1. Zr₂Ni₂Sn (space group P4₂/mnm), (100) slab, d_slab = 3.5 Å: SOGGA work function 3.71 eV